Simulation summary

Al5Ru6Nb (C2/m, #12), Pb_Al defect (site 3 of 3), 1 in every 10 substituted by MS-PBEl -> density of electronic states g(E) within roughly 0.4 eV on either side of the Fermi level 0.590 states/eV per atom
Sn2Ge3C (Cm, #8) by DFT-PBEsol -> density of electronic states g(E) within roughly 0.4 eV on either side of the Fermi level 0.088 states/eV per atom
Sn2Zr6Ge (P-62m, #189) by DFT (r2SCAN) -> density of electronic states g(E) within roughly 0.4 eV on either side of the Fermi level 0.538 states/eV per atom
famatinite Cu3SbS4 (I-42m), Bi substituting for S, 1 in 16 by DFT-PBEsol -> density of electronic states g(E) within roughly 0.4 eV on either side of the Fermi level 0.376 states/eV per atom